DFT results

Q: What does optPBE-vdW give for cadmium incorporated on the gallium sublattice (Cd_Ga) in V4GaC2 in Cmcm (1-in-6 replacement)?
A: The average DOS within approximately ±0.4 eV of the Fermi level is 0.659 states/eV per atom.

Task: estimate the HSE result for a neutral Sn vacancy in La6NiSn2 in P31m (27-atom cell) (remark: doubtful: the cells may differ in a second way, such as a distortion that only some of them made, so their differences needn't come from the stated change).
Answer: average DOS within approximately ±0.4 eV of the Fermi level 0.852 states/eV per atom

Task: estimate the optPBE-vdW result for Y2PdCuAl4 in Amm2.
Answer: average DOS within approximately ±0.4 eV of the Fermi level 0.363 states/eV per atom

Q: What does rVV10 give for Nb8Se3S in I4mm?
A: The average DOS within approximately ±0.4 eV of the Fermi level is 0.652 states/eV per atom, the isotropic shear modulus μ (Hill approximation) is 43.06 GPa, the modulus of elasticity (Hill average) is 109.0 GPa, the Nb2Se–Nb2S mixing energy (P4/nmm endmembers as reference) is 2.020 meV atom⁻¹ and the isotropic Poisson ratio (VRH) is 0.266.

Q: What does HSE03 give for carbon incorporated on the nitrogen sublattice (CN) in Ba8AuN2 in P-1 (1-in-6 replacement)?
A: The average DOS within approximately ±0.4 eV of the Fermi level is 0.774 states/eV per atom.

Q: What does HSE give for SrPdIn in P31m?
A: The average DOS within approximately ±0.4 eV of the Fermi level is 0.465 states/eV per atom.

Task: estimate the AM05 result for a neutral oxygen interstitial (O_i) in BaPdGa in P6_3/mmc (24-atom supercell).
Answer: average DOS within approximately ±0.4 eV of the Fermi level 0.689 states/eV per atom

Q: What does HISS give for Sr2InRh3Sn4 in P-4m2?
A: The average DOS within approximately ±0.4 eV of the Fermi level is 0.460 states/eV per atom.

Task: estimate the BEEF-vdW result for Hf3Zr5N8 in P3m1.
Answer: average DOS within approximately ±0.4 eV of the Fermi level 0.270 states/eV per atom

Task: estimate the r²SCAN result for Rh substituting for Co (next to 6 Co, 3 Cu and 3 Ni) in Co4NiCu in R3 (1 in 16).
Answer: average DOS within approximately ±0.4 eV of the Fermi level 0.822 states/eV per atom, spin polarisation in the vicinity of the Fermi level -68.51 %, total spin moment per cell 31.73 μ_B and max. atomic spin moment ms 1.972 μ_B

Q: What does GGA-PBEsol give for orthorhombic tungsten semicarbide?
A: The average DOS within approximately ±0.4 eV of the Fermi level is 0.477 states/eV per atom.

Q: What does HSE give for zirconium incorporated on the titanium sublattice (ZrTi) (next to 8 Ti, 2 W and 4 Zn) in Ti5WZn2 in I4/mmm (1-in-20 replacement)?
A: The average DOS within approximately ±0.4 eV of the Fermi level is 0.826 states/eV per atom.